- uncovered (111) face of copper, Br atom (bonded to Al) of intact adsorbed AlBr3, surface coverage 1.14 nm⁻²: PBEsol ΔSCF on r2SCAN+rVV10 geometries (remark: not checked against measurements) Br 3d5/2 XPS chemical shift referenced to Br bonded to Al in the free AlBr3 molecule after addition of the adsorbate-free surface's work function -2.54 eV
- a-Al2O3 with OH coverage of 7.2 nm⁻², Br atom (bonded to Hf; one of 3 alike) of intact adsorbed HfBr4, surface coverage 0.90 nm⁻²: PBEsol ΔSCF on r2SCAN+rVV10 geometries (remark: not checked against measurements; one small patch, and a learned potential made the glass; the surface is metastable, as it has a lower form; a bond of the surface opens) ΔE_B(Br 3d5/2) relative to Hf-bonded Br in HfBr4 gas -2.95 eV
- Ru(0001) with one fcc-bound H atom per top-layer Ru atom, Br atom (bonded to 3 Ru of the surface) of adsorbed atomic Br, surface coverage 0.99 nm⁻²: r2SCAN ΔSCF on r2SCAN+rVV10 geometries (remark: not checked against measurements; a bond of the surface opens) Br 3d5/2 XPS chemical shift referenced to Br bonded to H in the free HBr molecule after addition of the adsorbate-free surface's work function -3.41 eV, initial-state contribution to the bromine 3d5/2 chemical shift from bromine bonded to hydrogen in HBr vapour, corrected by adding the adsorbate-free substrate's work function 0.78 eV, Br 3d5/2 BE shift due to final-state effects, referenced to Br bound to H in HBr vapor (WF of the adsorbate-free surface added to the BE) -4.19 eV
- α-cristobalite SiO2 (101) with silanol number α_OH = 4.9 nm⁻² (single silanols), Br atom (bonded to Al; accepting an H bond from O; one of 2 alike) of intact adsorbed AlBr3, surface coverage 0.61 nm⁻²: PBEsol ΔSCF on r2SCAN+rVV10 geometries (remark: not checked against measurements) ΔE_B(Br 3d5/2) relative to Al-bonded Br in AlBr3 gas -1.25 eV
- Cl–Si(100)(2×1) with one Si–Cl bond per dimer atom, Br atom (in Br3Hf; bonded to Hf; one of 3 alike) of reacted HfBr4 (split into Br3ClHf (with Cl from the slab, with no bond to the surface) and Br (on Si)), surface coverage 0.85 nm⁻²: HSE06 ΔSCF on r2SCAN+rVV10 geometries (remark: not checked against measurements; other products may be lower) ΔE_B(Br 3d5/2) relative to Hf-bonded Br in HfBr4 gas -0.87 eV
- amorphous HfO2 with 6.7 OH per nm², Br atom (bonded to Hf; accepting an H bond from O; one of 3 alike) of intact adsorbed HfBr4, coverage 0.84 per nm²: HSE06 ΔSCF on r2SCAN+rVV10 geometries (remark: not checked against measurements; one small patch, and a learned potential made the glass) ΔE_B(Br 3d5/2) relative to Hf-bonded Br in HfBr4 gas -2.94 eV